Task: estimate the r²SCAN result for a Ge substitutional on Zn in cubic ZnSe (neutral charge state).
Answer: Ge self-force constant (same in all directions) 6.4 eV/Å²